r2SCAN meta-GGA predicts that LaCu2Pt3 (Cmmm) has a volume of 17.4 Å³ per atom.
PET-OMAD-S (machine-learned potential) gives C5 Nb1 Ta2 W3 (P1) a volume of 11.2 Å³ per atom.